transition-state theory on optB88-vdW//r2SCAN+rVV10 run on bare W(110), reaction [C6H5O3P]H* + HfCl4 → [C6H5O3P]HfCl3* + HCl at a full inhibitor layer of phenylphosphonic acid (bound by PhPO3H2 → PC6H6O3* + ½ H2; 2.0 per nm²), 1.48 nm² cell, gas at 10 Pa (remark: not checked against measurements; with estimated vibrations) finished: Arrhenius activation energy for reaction from the adsorbed state (250 °C) = 0.65 eV, log10 of the surface reaction rate constant relative to the adsorbed state, k in s⁻¹, T = 250 °C = 6.9, log10 of the reverse rate constant in s⁻¹ at 250 °C = 11.8, kB T² d ln k_des/dT for the gaseous product at 250 °C = 0.38 eV, log10[k_des(product) (s⁻¹)] at 250 °C = 12.6, log10 of the reaction probability per impingement at T = 250 °C = -0.1
rev-vdW-DF2//r2SCAN+rVV10 run on Cu(111) (clean surface), reaction [C2H3O2]* + CoCp(CO)2 → [C2H3O2]Co(C5H5)(CO)* + CO (CoCp(CO)2 = dicarbonyl(cyclopentadienyl)cobalt) at a full inhibitor layer of acetic acid (bound by AcOH → C2H3O2* + ½ H2; 6.7 per nm²), less one molecule per cell,, 1.48 nm² cell (remark: not checked against measurements) finished: adsorbed-product state energy with respect to the isolated reactants = 1.18 eV, reaction energy including product desorption, relative to the separated reactants = 1.20 eV
transition-state theory on HSE06-D3(BJ)//r2SCAN+rVV10 run on amorphous SiO₂ dried to 1.4 free OH per nm², with strained Si atoms exposed, tricarbonyl(trimethylenemethane)ruthenium adsorbed on a full inhibitor layer of (dimethylamino)trimethylsilane (bound by SiMe3(NMe2) → SiC3H9* + C2H6N*; 0.7 per nm²), 1.45 nm² cell (remark: not checked against measurements; one patch of a glass that a learned potential made; the slab has a lower form; with estimated vibrations) finished: Arrhenius activation energy Ea,des for desorption of the intact molecule, T = 250 °C = 0.67 eV, log10 of the rate coefficient for molecular desorption in s⁻¹ at 150 °C = 9.5, log10 of the rate coefficient for molecular desorption in s⁻¹ at 250 °C = 11.1, log10 of the rate coefficient for molecular desorption in s⁻¹ at 350 °C = 12.1
optB88-vdW//r2SCAN+rVV10 run on hydroxylated monoclinic HfO₂(1̄11) slab with a terminal OH density of 2.3 nm⁻² and a bridging OH density of 2.3 nm⁻², reaction O-H* + HfCp(NMe2)3 → O-Hf(NMe2)3* + CpH (HfCp(NMe2)3 = (cyclopentadienyl)tris(dimethylamido)hafnium), 1.31 nm² cell (remark: r2SCAN+rVV10 missed its lab check on barriers; a lower path may exist) finished: activation energy Ea referenced to the adsorbed state = 0.97 eV, transition-state energy relative to the separated reactants = -0.43 eV
rev-vdW-DF2//r2SCAN+rVV10 run on clean TiN(100) surface, reaction C4H7O* + H2 → butanal + H* at a full inhibitor layer of butanal (bound by butanal → C4H7O* + ½ H2; 5.6 per nm²), 1.78 nm² cell (remark: r2SCAN+rVV10 missed its lab check on layers' densities and losses) finished: activation energy Ea referenced to the adsorbed state = 0.80 eV, transition-state energy relative to the separated reactants = 0.76 eV, adsorbed-product state energy with respect to the isolated reactants = 0.58 eV, reaction energy including product desorption, relative to the separated reactants = 1.54 eV, product desorption energy = 0.96 eV
optB88-vdW//r2SCAN+rVV10 run on disordered RuO₂/Ru(0001) with 3.8 OH nm⁻², a stand-in for ruthenium's native oxide, reaction Ru(chd)(CO)3 → Ru(CO)3* + chd* (Ru(chd)(CO)3 = tricarbonyl(1,3-cyclohexadiene)ruthenium), 1.57 nm² cell (remark: not checked against measurements; its electronic state is in doubt; one patch of a glass that a learned potential made) finished: adsorbed-product state energy with respect to the isolated reactants = -0.92 eV
r2SCAN+rVV10 run on Ru(0001) (clean surface), reaction Ru(tmm)(CO)3 → C7H5O3Ru* + H* (by C-H scission; Ru(tmm)(CO)3 = tricarbonyl(trimethylenemethane)ruthenium) at a full inhibitor layer of butyl(dimethylamino)dimethylsilane (bound by SiMe2(nBu)(NMe2) → SiC8H20N* + ½ H2; 1.9 per nm²), 1.57 nm² cell (remark: the inhibitors move aside, over an unknown barrier) finished: Bader net atomic charge of the reacting Ru at the saddle point = 0.10 e, Bader net atomic charge of the reacting C at the saddle point = -0.29 e, Bader net atomic charge of the reacting H at the saddle point = -0.05 e
rev-vdW-DF2//r2SCAN+rVV10 run on Mo(110) (clean surface), reaction Ta(NtBu)(NMe2)3 → Ta(NtBu)(NMe2)2* + NMe2* (Ta(NtBu)(NMe2)3 = (tert-butylimido)tris(dimethylamido)tantalum) at a full inhibitor layer of (dimethylamino)trimethylsilane (bound by SiMe3(NMe2) → SiC5H14N* + ½ H2; 2.0 per nm²), less one molecule per cell,, 1.54 nm² cell (remark: not checked against measurements) finished: transition-state energy relative to the separated reactants = -1.47 eV, activation energy Ea referenced to the adsorbed state = 0.77 eV, change in transition-state energy due to the inhibitor (inhibited − uninhibited, most favorable site on each) = 1.93 eV, adsorbed-product state energy with respect to the isolated reactants = -1.96 eV
transition-state theory on r2SCAN+rVV10 run on hydroxylated rutile SnO2(110), with 4.7 terminal OH and 4.7 bridging OH per nm², reaction O-H* + HfCp(NMe2)3 → O-Hf(NMe2)3* + CpH (with further changes of bonds; HfCp(NMe2)3 = (cyclopentadienyl)tris(dimethylamido)hafnium), 1.29 nm² cell, gas at 10 Pa (remark: this method missed its lab check on sticking probabilities; a higher saddle may lie on the way; a lower path may exist; an electron probably moves on adsorption; sensitive to the slab's thickness; with estimated vibrations) finished: log10 of the forward prefactor in s⁻¹ at 250 °C, with the adsorbed state as the initial state = 10.5, log10 of the surface reaction rate constant relative to the adsorbed state, k in s⁻¹, T = 250 °C = 0.7
r2SCAN+rVV10 run on clean (001) surface of C54-TiSi₂, reaction [C2H3O2]* + Hf(NMe2)4 → NMe2* + [C2H3O2]Hf(NMe2)3* (Hf(NMe2)4 = tetrakis(dimethylamido)hafnium) at a full inhibitor layer of acetic acid (bound by AcOH → C2H3O2* + H*; 3.2 per nm²), less one molecule per cell,, 1.57 nm² cell (remark: not checked against measurements; an unconfirmed saddle; the slab has a lower form) finished: activation energy Ea referenced to the adsorbed state = 2.02 eV
transition-state theory on HSE06-D3(BJ)//r2SCAN+rVV10 run on amorphous MoO3 with 4.1 OH per nm² (a model of molybdenum's native oxide), MoO2Cl2 adsorbed on a full inhibitor layer of bis(dimethylamino)dimethylsilane (bound by SiMe2(NMe2)2 + H* → SiC4H12N* + C2H7N; 2.0 per nm²), 1.46 nm² cell, gas at 10 Pa (remark: not checked against measurements; one patch of a glass that a learned potential made; with estimated vibrations) finished: log10(θ) at adsorption-desorption equilibrium for the intact molecule, 400 °C, reactions ignored = -8.5
transition-state theory on r2SCAN+rVV10 run on Si(100)-(2×1), with one H on each dimer atom, carrying the product of MoOF4 → MoOF4* (with new covalent bonds, with further changes of bonds), H2 adsorbed, 1.18 nm² cell, gas at 10 Pa (remark: not checked against measurements; the precursor's own reaction is doubtful) finished: log10(θ) at adsorption-desorption equilibrium for the intact molecule, 250 °C, reactions ignored = -8.5